1. AlEt3 adsorbed on bare wurtzite ZnO(10-10), coverage 0.75 per nm², intact: r2SCAN+rVV10 shortest bond from adsorbate C to surface Zn 2.12 angstrom, shortest bond from adsorbate Al to surface O 1.81 angstrom, largest Δd(Al-C) on adsorption 0.245 angstrom, largest Δd(C-H) on adsorption 0.021 angstrom